- m-phase HfO2(001) on an amorphous SiO2 layer, Hf atom (bonded to 5 O at 1.93 to 2.28 Å; 2.0 Å from the defect's centre; 1.2 Å into the monoclinic HfO2 from the interface) at an O vacancy (charge 0; 2.5 Å into the monoclinic HfO2 from the interface) in a stack: r2SCAN ΔSCF on HSE06 geometries (remark: atoms' shifts narrowly missed their lab check; one small model of the interface; the frozen core made Hf's shifts 21% too large in test molecules) defect-induced shift in the Hf 4f binding energy of the same atom -0.65 eV
- m-hafnium oxide, substitutional fluorine on the oxygen site neighboring substitutional barium on the hafnium site, O site in a shell of 3 Hf, mean radius 2.08 Å, charge states +2 and +1 with net moments of 1 μB and 0 μB respectively: HSE06 + one-dimensional multiphonon theory (remark: the host also self-traps holes; from an extrapolated curve; such values missed their lab check badly, and real capture can be far faster) hole capture cross-section σp at 300 K via direct multiphonon emission, defect charge q = +1 before capture 9.4e-18 cm², hole capture cross-section σp at 150 K via direct multiphonon emission, defect charge q = +1 before capture 4e-19 cm², hole capture cross-section σp at 450 K via direct multiphonon emission, defect charge q = +1 before capture 4.3e-17 cm², hole trapping coefficient at 300 K via direct multiphonon emission, trap charge state +1 prior to capture 6.2e-11 cm³/s, activation energy of the hole capture cross section near 300 K for charge state +1 0.11 eV
- reaction Cu(Me-amd)* → Cu* + Me-amd* on Al-terminated θ-CuAl2(001) precovered with 2.7 CH3CH(CH2)CH3 per nm², 1.46 nm² cell, Me-amd: N,N'-dimethylacetamidinate: harmonic transition-state theory on optB88-vdW//rev-vdW-DF2 (remark: the same calculation in rev-vdW-DF2 missed its lab check on clean surfaces' barriers; the surface itself rearranges; the saddle has no imaginary mode on a rigid slab; the search may have missed a lower arrangement of the layer; may be too fast, as any rise to the separated fragments isn't counted) log10(kf/s⁻¹) at 200 °C 11.4, log10(kf/s⁻¹) at 300 °C 11.6, log10(kf/s⁻¹) at 400 °C 11.7
- amorphous SiO2 with 4.1 Si-CH3 groups/nm², surface Si atom (bonded to 4 O; 3.1 Å below the adsorbate-free surface's top heavy atom) beside reacted Hf(OiPr)4 (split into C9H21HfO3 (on O) and C3H7O (on Si)), adsorbed at an areal density of 0.34/nm²: r2SCAN+rVV10 (remark: one small patch, and a learned potential made the glass; other products may be lower) shortest Si–O bond length 1.61 Å, length of the longest silicon–oxygen bond 1.63 Å
- monoclinic zirconia, substitutional yttrium on the zirconium site neighboring substitutional carbon on the oxygen site, charge -1, at a 4-fold site of O, C1 symmetry, local vibrational mode: the only one, an asymmetric Zr-C-Zr stretch: PBEsol at r2SCAN's lattice (remark: its lab check passed, but had no case like this; may lie within the host's longitudinal optical band) ω_harm 803 cm⁻¹
- aqueous reaction of HF2⁻ and NH4⁺ with Si(NHSiH3)F2-NHSiH3 (a model cluster for Si3N4) that breaks the Si–N bond, 3 additional explicit water molecules, 1 M preassociated etchant, associative pathway: ωB97M-V/SMD//B3LYP-D4 (remark: this method missed its lab check) free energy of the pre-reaction complex with respect to the isolated reactants at 25 °C 24.2 kJ/mol, Gibbs energy of activation Δ‡G for TS1 measured from the isolated reactants (formation of the Si-F bond, 25 °C) 34.9 kJ/mol, Gibbs free energy of the first intermediate (adduct) relative to the separated reactants at 25 °C 0.3 kJ/mol, free energy of the second transition state (2 hydrogen transfers) with respect to the isolated reactants at 25 °C 21.5 kJ/mol, G_rel of intermediate 2 (adduct, 25 °C, reference: reactants at infinite separation) -1.7 kJ/mol, Gibbs free energy of TS3 (Si-F bond formation) relative to the separated reactants at 25 °C 11.5 kJ/mol
- Lu-substituted polar orthorhombic HfO2 with Lu on 6.25% of cation sites and 1.56% of the O sites vacant to compensate it, (001) film, -2% biaxial strain, one Hf30Lu2O63 SQS: r2SCAN+rVV10 (remark: not checked against measurements) lattice parameter a 5.134 Å, b-axis length 4.929 Å, c 5.136 Å
- transition state for the gas-phase ligand-exchange reaction WOF4 + SiCl(CH3)3 → WOClF3 + SiF(CH3)3, along the singlet reaction coordinate: ωB97X-D3(BJ) imaginary-mode wavenumber (magnitude) 170 cm⁻¹, Σq_Hirshfeld (atoms of reactant 1) -0.15 e